Compound, Theory, Remark, "E_f (vs. HCl(g), SiH4(g), HBr(g), H2(g)) [eV]"
SiBrCl surface species on ScSi(010) with Sc and Si in the topmost layer (axis lengths c < a < b), rev-vdW-DF2, "this method missed its lab check; some starts fell apart, so it may be short-lived", -3.53